Computed values

PtLa2Se (space group R-3m), S-on-Se substitution, substituted fraction x = 1/7
functional: DFT (r2SCAN)
DOS near EF (about ±0.4 eV): 0.706 states/eV per atom

BiLaTe(100) slab (space group Pnma), d_slab = 8.0 Å
functional: DFT-PBEsol
WF: 4.36 eV

MgAl2O4 spinel (space group Fd-3m), Te substituting for Mg, 1 in 8
functional: r2SCAN+D3(BJ)
remark: doubtful: it includes the strain energy of another functional's geometry
substitution energy: 9.66 eV

Sc2ZnGa (space group Fm-3m), (110) surface, 7.0 Å film
functional: N12
WF: 3.65 eV

AlGaAg2Y(100) slab (space group P4/nmm), d_slab = 8.3 Å
functional: DFT-PBEsol
computed VBM–CBM gap: 0.00 eV

AgY4 (space group I4/mmm), neutral native Ag interstitial, 25-site supercell, μ_Ag at the Ag-rich limit
functional: DFT-PBEsol
E_form: 0.64 eV

ZnCrTi2(110) slab (space group P4/mmm), d_slab = 8.7 Å
functional: TM
WF: 4.55 eV

AlNiPtMg(110) slab (space group F-43m), d_slab = 8.5 Å
functional: DFT (r2SCAN)
WF: 4.42 eV